[r²SCAN+rVV10] Hf2B3 [Cmcm]: bulk modulus = 234 GPa